Q: What does HSE06 ΔSCF on r²SCAN+rVV10 geometries give for a surface Al atom (bonded to F and 3 N; 1.7 Å below the adsorbate-free surface's top heavy atom) beside intact adsorbed SiH4 on AlN(0001) with 0.75 F per top-layer Al atom (surface coverage 1.00 nm⁻²) (remark: its lab check passed, but had no case like this; the slab has an unscreened polarization field; the slab's own field lowers the top's lines by roughly 0.55 eV against the substrate's; its calibration, in a metal, may not carry over; a bond of the surface opens)?
A: The binding energy E<sub>b</sub> of the aluminum 2p3/2 level with respect to the vacuum level of the surface without adsorbates (calibrated to one measured line) is 79.75 eV.

Task: estimate the PBEsol ΔSCF on r²SCAN+rVV10 geometries result for a surface Al atom (bonded to 9 Al, and to Ni of the adsorbate; 0.1 Å above the adsorbate-free surface's top heavy atom; one of 3 alike) beside the adsorbed product of the step Ni(CO)4 → Ni(CO)3* + CO* on uncovered (111) face of aluminum (surface coverage 0.91 nm⁻²) (remark: its lab check passed, but had no case like this; the product may have lower forms).
Answer: BE(Al 2p3/2) relative to the Fermi edge with single-line experimental calibration 72.85 eV and aluminum 2p3/2 core-electron binding energy shift (ΔCEBE) from the same level in the substrate 0.21 eV

Q: What does r²SCAN ΔSCF on r²SCAN+rVV10 geometries give for an Al atom (bonded to 3 C, and to O of the surface) of intact adsorbed AlMe3 on bare amorphous Al<sub>2</sub>O<sub>3</sub> substrate (surface coverage 0.90 nm⁻²) (remark: its lab check passed, but had no case like this; one small patch, and a learned potential made the glass; its calibration, in a metal, may not carry over; at best metastable, as a reacted form is lower)?
A: The binding energy E<sub>b</sub> of the aluminum 2p3/2 level with respect to the vacuum level of the surface without adsorbates (calibrated to one measured line) is 79.01 eV.

Task: estimate the RPBE ΔSCF on r²SCAN+rVV10 geometries result for an Al atom (in CH3AlCl; bonded to C and Cl, and to N and Ti of the surface) of the adsorbed product of the step AlMe2Cl → AlMeCl* + Me* on bare TiN(100) (coverage 0.86 per nm²) (remark: its lab check passed, but had no case like this; the program warned about the relaxation's electronic state; its calibration, in a metal, may not carry over; the product may have lower forms).
Answer: BE(Al 2p3/2) relative to the Fermi edge with single-line experimental calibration 72.95 eV

Q: What does HSE06 ΔSCF on r²SCAN+rVV10 geometries give for an Al atom (in a molecule with no bond to the surface; bonded to 3 H and N) of intact adsorbed AlH3(NMe3) on (101) surface of α-cristobalite SiO<sub>2</sub> with a single-silanol density of 4.9 nm⁻² (surface coverage 0.61 nm⁻²) (remark: its lab check passed, but had no case like this; its calibration, in a metal, may not carry over)?
A: The binding energy E<sub>b</sub> of the aluminum 2p3/2 level with respect to the vacuum level of the surface without adsorbates (calibrated to one measured line) is 79.26 eV.

Task: estimate the PBEsol ΔSCF on r²SCAN+rVV10 geometries result for an Al atom (in C2H5Al; bonded to C, and to 2 N and Ga of the surface) of reacted AlEt3 (split into C2H5Al (on Ga and N) and 2 × C2H5 (on Ga)) on bare GaN (10-10) substrate (surface coverage 1.01 nm⁻²) (remark: its lab check passed, but had no case like this; its calibration, in a metal, may not carry over; other products may be lower).
Answer: binding energy E<sub>b</sub> of the aluminum 2p3/2 level with respect to the vacuum level of the surface without adsorbates (calibrated to one measured line) 79.01 eV

Task: estimate the r²SCAN ΔSCF on r²SCAN+rVV10 geometries result for an Al atom (bonded to 2 C and Cl, and to O of the surface) of intact adsorbed AlMe2Cl on hydroxylated (001) surface of anatase TiO<sub>2</sub> with 4.7 terminal OH groups per nm² (surface coverage 0.78 nm⁻²) (remark: its lab check passed, but had no case like this; the real surface's full reconstruction is left out; its calibration, in a metal, may not carry over; at best metastable, as a reacted form is lower).
Answer: binding energy E<sub>b</sub> of the aluminum 2p3/2 level with respect to the vacuum level of the surface without adsorbates (calibrated to one measured line) 78.34 eV

Q: What does PBEsol ΔSCF on r²SCAN+rVV10 geometries give for an Al atom (in CH4Al; bonded to H and C, and to 2 Cl of the surface) of reacted AlHMe2 (split into CH4AlCl (with Cl from the slab, on Cl) and CH3 (on Si)) on Si(100)-(2×1), with one Cl on each dimer atom (coverage 0.85 per nm²) (remark: its lab check passed, but had no case like this; its calibration, in a metal, may not carry over; other products may be lower)?
A: The binding energy E<sub>b</sub> of the aluminum 2p3/2 level with respect to the vacuum level of the surface without adsorbates (calibrated to one measured line) is 78.70 eV.

Task: estimate the HSE06 ΔSCF on r²SCAN+rVV10 geometries result for an Al atom (bonded to 3 C, and to 2 Ge of the surface) of intact adsorbed AlMe3 on bare Ge(100), with buckled dimers (p(2×2)) (coverage 0.78 per nm²) (remark: its lab check passed, but had no case like this; its calibration, in a metal, may not carry over; at best metastable, as a reacted form is lower).
Answer: binding energy E<sub>b</sub> of the aluminum 2p3/2 level with respect to the vacuum level of the surface without adsorbates (calibrated to one measured line) 78.36 eV

Task: estimate the PBEsol ΔSCF on r²SCAN+rVV10 geometries result for an Al atom (in C6H19AlN3; bonded to 3 N, and to O of the surface) of reacted Al(NMe2)3 (turned into C6H19AlN3 (with H from the slab, on Hf and O)) on OH-terminated amorphous HfO<sub>2</sub> (6.7 OH nm⁻²) (surface coverage 0.84 nm⁻²) (remark: its lab check passed, but had no case like this; one small patch, and a learned potential made the glass; its calibration, in a metal, may not carry over; other products may be lower).
Answer: binding energy E<sub>b</sub> of the aluminum 2p3/2 level with respect to the vacuum level of the surface without adsorbates (calibrated to one measured line) 78.51 eV